DFT results

We ran r2SCAN+rVV10 on RbYMnTe3 (Cmcm, no. 63) and found that its modulus of rigidity is 13 GPa and its modulus of elasticity is 34 GPa.

We ran r2SCAN on ReB6O12 (P-1, no. 2) and found that its modulus of rigidity is 24 GPa and its modulus of elasticity is 62 GPa.

We ran r2SCAN on ScCu (Pnma) and found that its modulus of rigidity is 30 GPa and its modulus of elasticity is 82 GPa.

When NbCo4Zn4 (I4/mmm, no. 139) is calculated with r2SCAN, the modulus of rigidity is 62 GPa and the modulus of elasticity is 163 GPa.

We ran r2SCAN+U+rVV10 on Cu2(HCO3)(NO3)3 (P2_1, no. 4) and found that its modulus of rigidity is 13 GPa and its modulus of elasticity is 34 GPa.

When La2SnS5 (Pbam, no. 55) is calculated with r2SCAN+rVV10, the modulus of rigidity is 40 GPa and the modulus of elasticity is 104 GPa.

When MgRhIn2 (Cmcm, no. 63) is calculated with r2SCAN, the modulus of rigidity is 22 GPa and the modulus of elasticity is 60 GPa.

We ran r2SCAN on Ca6Cu23 (Fm-3m, no. 225) and found that its modulus of rigidity is 30 GPa and its modulus of elasticity is 79 GPa.

When murdochite-type PbCu6O8 is calculated with r2SCAN+U, the modulus of rigidity is 42 GPa and the modulus of elasticity is 116 GPa.

When Mg2Zr5O12 (P1, no. 1) is calculated with r2SCAN, the modulus of rigidity is 83 GPa and the modulus of elasticity is 217 GPa.

When LiTiV2N4 (Cmmm, no. 65) is calculated with PBEsol, the modulus of rigidity is 194 GPa and the modulus of elasticity is 468 GPa.

We ran r2SCAN+rVV10 on Be2SnSiSbAs3 (P2221) and found that its modulus of rigidity is 49 GPa and its modulus of elasticity is 120 GPa.

We ran r2SCAN+rVV10 on H2SiCO (P-62m, no. 189) and found that its modulus of rigidity is 14 GPa and its modulus of elasticity is 35 GPa.

We ran r2SCAN+rVV10 on NiFeTh3N5 (C2/m, no. 12) and found that its modulus of rigidity is 101 GPa and its modulus of elasticity is 259 GPa.

We ran r2SCAN+U+rVV10 on Mn3O2(TeO3)2 (C2, no. 5) and found that its modulus of rigidity is 23 GPa and its modulus of elasticity is 61 GPa.

When Zr2TeO6 (P2_1/c, no. 14) is calculated with r2SCAN, the modulus of rigidity is 44 GPa and the modulus of elasticity is 116 GPa.

When Cu(NO3)2 (I4_1/a, no. 88) is calculated with r2SCAN+U+rVV10, the modulus of rigidity is 6 GPa and the modulus of elasticity is 17 GPa.

We ran r2SCAN+rVV10 on Ca3Mg5F16 (P2/c, no. 13) and found that its modulus of rigidity is 48 GPa and its modulus of elasticity is 124 GPa.

We ran r2SCAN on Li3SbTe3 (Pna2_1, no. 33) and found that its modulus of rigidity is 8 GPa and its modulus of elasticity is 20 GPa.

When Mg2CdZn2S5 (C2, no. 5) is calculated with r2SCAN, the modulus of rigidity is 25 GPa and the modulus of elasticity is 66 GPa.

When MgHgGeSiAsP3 (P1) is calculated with r2SCAN, the modulus of rigidity is 37 GPa and the modulus of elasticity is 96 GPa.

When MnFeCoSb (P2_1/m, no. 11) is calculated with r2SCAN, the modulus of rigidity is 38 GPa and the modulus of elasticity is 101 GPa.

We ran r2SCAN on ZrW2O6 (P2_1/c, no. 14) and found that its modulus of rigidity is 120 GPa and its modulus of elasticity is 314 GPa.

We ran r2SCAN+rVV10 on La12PtBi6Se5 (C2/m, no. 12) and found that its modulus of rigidity is 30 GPa and its modulus of elasticity is 77 GPa.

We ran r2SCAN+rVV10 on In3BiTe (P21/m) and found that its modulus of rigidity is 16 GPa and its modulus of elasticity is 38 GPa.

We ran r2SCAN on BaMgGe (P4/nmm, no. 129) and found that its modulus of rigidity is 25 GPa and its modulus of elasticity is 60 GPa.

We ran r2SCAN on Na7EuBe8SiO4(AsO4)7 (I-4, no. 82) and found that its modulus of rigidity is 40 GPa and its modulus of elasticity is 100 GPa.

When V5S8 (C2/m, no. 12) is calculated with r2SCAN, the modulus of rigidity is 43 GPa and the modulus of elasticity is 102 GPa.

We ran r2SCAN on Ni7Pt4Zn2In3N2 (P4/mmm, no. 123) and found that its modulus of rigidity is 64 GPa and its modulus of elasticity is 173 GPa.

We ran r2SCAN on ScHfOs2 (Fm-3m, no. 225) and found that its modulus of rigidity is 104 GPa and its modulus of elasticity is 267 GPa.

When Lu2Ni2O7 (Fd-3m, no. 227) is calculated with r2SCAN, the modulus of rigidity is 125 GPa and the modulus of elasticity is 315 GPa.

We ran r2SCAN+rVV10 on Ag3Hg2Al3Te8 (P-4, no. 81) and found that its modulus of rigidity is 16 GPa and its modulus of elasticity is 42 GPa.